DFT results

At the RPBE//rev-vdW-DF2 level, AlCl3F adsorbed on Al/Ru-terminated RuAl(110) (remark: the same calculation in rev-vdW-DF2 missed its lab check) shows an E_form using solid Al and HCl, HF and H2 gases as references of -5.02 eV.

According to DFT-r2SCAN, cadmium monosulfide (F-43m, no. 216) ([110] tensile deformation with full transverse and shear relaxation) (remark: this method missed its lab check) has a tensile σ_ideal (first true-stress peak) of 5.48 GPa and an ideal strength to Young's modulus ratio of 0.112.

At the transition-state theory with Eckart tunneling on ωB97M-V//ωB97X-D3(BJ) level, the gas-phase protolysis Ti(OH)I3 + H2O → Ti(OH)2I2 + HI (remark: this method missed its lab check on rates; a structure keeps a stray imaginary mode) shows a log₁₀ of the second-order rate constant (cm³ molecule⁻¹ s⁻¹) in the infinite-pressure limit at 100 °C of -17.8, a log₁₀ of the second-order rate constant (cm³ molecule⁻¹ s⁻¹) in the infinite-pressure limit at 200 °C of -16.9, a log₁₀ of the second-order rate constant (cm³ molecule⁻¹ s⁻¹) in the infinite-pressure limit at 300 °C of -16.2 and a log₁₀ of the second-order rate constant (cm³ molecule⁻¹ s⁻¹) in the infinite-pressure limit at 400 °C of -15.7.

According to HISS, Al on Ga's site next to interstitial O in InGaZnO4 (P2/m) (with its cations ordered, net spin 0 μB at charge +2 and 1 μB at charge +1) (remark: one vibration describes it poorly; from an extrapolated curve; such values missed their lab check) has a Huang–Rhys factor S for relaxation in charge state +2 from the geometry of charge state +1 of 63 and a Huang–Rhys factor S for relaxation in charge state +1 from the geometry of charge state +2 of 150.

At the TASK level, an ordinary As-As bond with an additional fluorine atom close to the interface between an Al2O3 overlayer and As-terminated GaAs(001) (1.0 Å deep in GaAs, interface 1, top As-terminated GaAs(001)/Al2O3 interface) (remark: one site in one model; one charge is only metastable; the passivant doesn't stay bonded at the defect; the defect moves or rebonds away from this site; the same calculation in HSE06 missed its lab check) shows a trap energy ET − EV for the +1/0 transition, with respect to the GaAs valence band of -1.06 eV.

According to RPBE//rev-vdW-DF2, the reaction NiCp(NO)* → Ni(NO)* + (Cp)* on Ni/Si-terminated NiSi(010) (axes b < a < c) (remark: this method puts whole depositions too far uphill) has a surface reaction energy ΔE, each adsorbate in its own cell of -0.19 eV.

At the DD-PBE0 on HSE06 geometries level, the F_O-C_O associate in hafnium(IV) oxide (Pca21, no. 29) (charge +2, spin 1/2, on the O site with 3 Hf at a mean 2.10 Å and the O site with 3 Hf at a mean 2.10 Å, about C1 symmetry, nucleus: O with 4 Hf at 2.12 to 2.23 Å, 4.61 Å from the atom with the most spin) (remark: the electron may be partly the host's own) shows a ¹⁷O A_iso of -7.14 MHz, a ¹⁷O dipolar hyperfine coupling T (A∥ = a_iso + 2T) of -1.46 MHz, a ¹⁷O CQ of -1.55 MHz and a Voronoi spin population of the atom of 0.009 electrons.

According to r2SCAN+rVV10//rev-vdW-DF2, the decomposition of HfF* to Hf* and F* on Si-terminated HfSi(210) (b < c < a) (remark: the same calculation in rev-vdW-DF2 missed its lab check) has a forward barrier Ea,fwd, referenced to the adsorbed reactant of 1.58 eV.

According to harmonic transition-state theory on optB88-vdW//rev-vdW-DF2, the reaction Al(CH3)2Cl* → Al(CH3)Cl* + CH3* on Al/Ni-terminated NiAl(110) precovered with 7.5 CH3 per nm² (cell cross-section 0.94 nm^2) (remark: the same calculation in rev-vdW-DF2 missed its lab check on clean surfaces' barriers; the layer has a lower arrangement that the search missed; the barrier may be far too high, as the path may not begin at the reactant's lowest pose; the saddle has no imaginary mode on a rigid slab; the layer rearranges into a higher form than its reference, and a lower one may exist; may be too fast, as any rise to the separated fragments isn't counted) has a common logarithm of the reaction probability per surface collision from the gas phase at 300 °C, layer blocking not included of -12.3.

According to r2SCAN on HSE06 geometries, C on N's site next to Si on Al's site in wurtzite AlN (P63mc) (charge +1, spin 1/2, about Cs symmetry, nucleus: C with 1 Si at 1.82 Å and 3 Al at 1.99 to 2.11 Å, part of the defect and with the most spin) has a Voronoi spin population of the atom of 0.589 electrons.

At the DFT-r2SCAN level, an O atom (bonded to 1 In and 2 Ga; 2.64 Å from the defect) at an O vacancy (charge 0; the missing O was bonded to 1 In and 2 Ga; nearest metals In at 1.8 Å, Ga at 1.8 Å, Ga at 3.0 Å, Ga at 3.1 Å and Ga at 3.5 Å) in amorphous oxide of In and Ga in the atomic ratio 1:5 (remark: such values missed their lab check; a learned potential made the glass) shows a NQCC C_Q for ¹⁷O of 6.31 MHz and an EFG asymmetry parameter η of 0.33.

According to DFT-r2SCAN, an O atom (bonded to 2 Ga and 1 Zn; 2.74 Å from the defect) at interstitial H (charge -1; as H on metal; nearest metals Ga at 1.6 Å, Ga at 2.3 Å, Ga at 2.5 Å, Ga at 2.7 Å and Ga at 3.0 Å) in amorphous In-Ga-Zn oxide (In:Ga:Zn = 2:3:1) (remark: not checked against measurements; a learned potential made the glass; usually not the lowest form at this charge; without the cell's charged background, about 0.2 eV higher per unit of positive charge; with the core hole its sign may differ) has a ΔEB(O 1s, initial state) with respect to the pristine-film O average of 0.18 eV and an initial-state contribution to the O 1s binding energy shift, referenced to the same atom with no defect present of -0.54 eV.

At the LAK on r2SCAN geometries level, an In atom (bonded to 5 O; to 6 O without the defect; 2.59 Å from the defect) at an O vacancy (charge 0; the missing O was bonded to 2 In, 1 Ga and 1 Zn; nearest metals Zn at 1.7 Å, Ga at 2.0 Å, In at 2.4 Å, In at 2.6 Å and Ga at 3.2 Å) in amorphous phase of In-Ga-Zn-O with 4:1:1 cation stoichiometry (remark: such values missed their lab check, which had only other elements; a learned potential made the glass; the sign means little, as η is near 1) shows a nuclear quadrupole interaction constant C_Q(¹¹⁵In) of 247 MHz.

At the r2SCAN+rVV10 level, the reaction Ge-Ge + HF → Ge-F + H-Ge of one molecule with one Ge-Ge bond in glassy GeSe (at one 2.5 Å bond picked for a low product, with the attacked Ge bonded to 3 Se and 1 Ge, and the leaving Ge to 4 Ge at angles of 82°, 107° and 112° to the bond, in the product) (remark: a learned potential made the glass) shows a distance between the attacked and leaving Ge atoms of 3.68 Å, a d(Ge–F) between the attacked atom and the F from the molecule of 1.76 Å, a d(F_molecule–H_transferred) of 4.48 Å and a distance between the leaving Ge and the transferred H of 1.55 Å.

At the LAK on r2SCAN geometries level, an O atom (bonded to 1 Ga and 2 Zn; 2.51 Å from the defect) at an O vacancy holding two H (charge 0; as two H on metals; the missing O was bonded to 2 Ga and 1 Zn; nearest metals Ga at 1.8 Å, Ga at 1.9 Å, Zn at 2.5 Å, Ga at 2.6 Å and Zn at 3.2 Å) in amorphous phase of In-Ga-Zn-O with 1:3:6 cation stoichiometry (remark: such values missed their lab check; a learned potential made the glass) shows a NQCC C_Q for ¹⁷O of 3.87 MHz.

According to r2SCAN on HSE06 geometries, the point defect Co_Mg in magnesium monoxide (charge 0, spin 3/2, about D2h symmetry, nucleus: O with 5 Mg at 2.08 to 2.10 Å and 1 Co at 2.13 Å, 2.13 Å from the atom with the most spin, mean of 4 alike) (remark: in a test radical the isotropic part was over 25% off the all-electron value) has a ¹⁷O A_iso of -13.5 MHz and a ¹⁷O dipolar hyperfine coupling T (A∥ = a_iso + 2T) of -3.09 MHz.

According to rev-vdW-DF2, COOH adsorbed on the Mo(110) surface with 2.3 preadsorbed EtCp ligands per nm² (cell cross-section 1.75 nm^2) (remark: this method missed its lab check on clean surfaces; the clean surface's cell may differ in width) has a shift in adsorption energy vs. the clean surface (positive if weaker) of 0.29 eV.

At the DFT-HSE06 level, an N vacancy plus O close to the interface between Si3N4 and a polar face of Al0.25Ga0.75N (in Al0.25Ga0.75N, 1.4 Å from the metal-polar Al0.25Ga0.75N(0001)/Si3N4 interface (no. 1)) (remark: one site in one model; shallow levels aren't counted) shows a sole stable charge state within the Al0.25Ga0.75N band gap of 1 e.

According to r2SCAN on HSE06 geometries, the Sc_Hf-Al_Zr associate in ordered Hf0.5Zr0.5O2 (Pc, no. 7) (polar orthorhombic phase, Hf and Zr in alternate (001) planes, charge -1, spin 1/2, about C1 symmetry, nucleus: Sc with 7 O at 2.04 to 2.41 Å, part of the defect, 2.41 Å from the atom with the most spin) (remark: transition-metal guests' couplings missed their lab check; this charge is never the stable one) has an isotropic ⁴⁵Sc hyperfine coupling constant A_iso of -5.72 MHz and an anisotropic hyperfine constant b of ⁴⁵Sc (A∥ = a + 2b) of 0.85 MHz.

According to PBEsol on r2SCAN+rVV10 geometries, a free-standing (101) film of 6 cation layers cut from tetragonal (P42/nmc) ZrO2 (indexed on a 3.6 × 3.6 × 5.2 Å cell, 1×2 cell, bare, doped with 2 Al for Zr and 1 O vacancy per 91 Å² cell, dopants in the outermost cation layer) (remark: not checked against measurements) has an E_sol(Al) w.r.t. α-Al₂O₃ and monoclinic ZrO2 of 0.592 eV per Al and a doping-induced change in the vacuum level difference (dopant-side surface minus opposite surface) of 0.06 eV.

At the r2SCAN ΔSCF on r2SCAN+rVV10 geometries level, a C atom (in C9H15Pt; bonded to 3 C and Pt) of the adsorbed product of the step Pt(MeCp)Me3 → C9H15Pt* + H* (Pt(MeCp)Me3 dissociates at a C-H bond of the ring's methyl) on O-covered Pt(111) (0.25 ML, fcc sites, 2×2) (θ = 0.94 nm⁻²) (remark: its lab check passed, but had no case like this; the program warned about the relaxation's electronic state; the product may have lower forms) shows a C 1s core-level binding energy (CLBE, Fermi-level reference, aligned to one measured peak) of 284.44 eV.

According to LDA + Kubo-Greenwood on PBEsol geometries, amorphous Ru30W45C25 (melt-quenched, atoms at rest) (remark: the same calculation in r2SCAN missed its lab check on glasses; a learned potential made the glass) has a ρ_res of 149 μΩ-cm.

According to DD-PBE0 on HSE06 geometries, the O_C-B_C associate in carbon (Fd-3m, no. 227) (charge state -2, total spin 1/2, approximate point group C1) has a net spin magnetization summed over all B sites of 0.00 electrons, a net spin magnetization summed over all C sites of 0.88 electrons and a net spin magnetization summed over all O sites of 0.12 electrons.

According to DFT-HSE06, the point defect Ru_In in bixbyite diindium trioxide (charge +1, spin 1, on the In site with 6 O at a mean 2.18 Å, about Ci symmetry, nucleus: In with 6 O at 2.12 to 2.30 Å, 3.34 Å from the atom with the most spin, mean of 2 alike) (remark: the isotropic part lacks core polarization) has an A(¹¹⁵In) principal value (smallest in magnitude) of 66.8 MHz, an intermediate-magnitude principal value of the ¹¹⁵In hyperfine tensor of 67.5 MHz and a principal ¹¹⁵In hyperfine coupling constant of largest magnitude of 76.6 MHz.